First-principles data

r²SCAN predicts that a neutral palladium-site vacancy (V_Pd) (11-fold site) in PdPtSi (Cm) (simulation box of 27 atoms) has a density of states within about 0.4 eV of the Fermi energy of 0.197 states/eV per atom. GGA-PBEsol gives AlGaPAs (Cm) an a-axis lattice constant of 6.809 Å, a length of lattice vector b of 3.932 Å, a lattice parameter c of 6.815 Å, a crystal density of 3.911 g/cm^3, a mean nearest-neighbour (NN) spacing of 2.388 Å and an avg. distance from P to its 4 NNs of 2.385 Å. r²SCAN predicts that InZnRhSr(11-20) (R3m) (t_film = 8.8 Å) has a mean nearest-neighbour (NN) spacing of 2.710 Å, a slab thickness between the outermost nuclei of 6.621 Å and a closest atom–atom distance of 2.466 Å. r2SCAN+D3(BJ) predicts that the (100) surface of Na2UO4 (Pbam) (14.2 Å film) has a conduction band minimum below the vacuum level of 4.13 eV. r2SCAN+D3(BJ) predicts that a neutral silver-on-gallium antisite (Ag_Ga) in GaInAg2Te4 (I-42m) (32-atom simulation cell, with respect to the elemental phases) has a formation enthalpy of 1.50 eV. r²SCAN predicts that a (100) film of IrY2Si2 (slab thickness of about 13 Å, indexed in the ordered cell, Y atoms nearest the surface replaced with Lu) has an E_vac − E_F of 3.64 eV. GGA-PBEsol predicts that a (001) film of HgRb2GeSe4 (thickness ≈ 14 Å, indices referred to the ordered cell) has a calculated band gap of 0.00 eV. PET-OMat-S+D3(BJ) (machine-learned potential) predicts that substitutional sulfur on the selenium site (S_Se) in Cd2SeTe (Pmc21) (on 1 of 8 sublattice sites) has a substitution energy E_sub of -0.21 eV.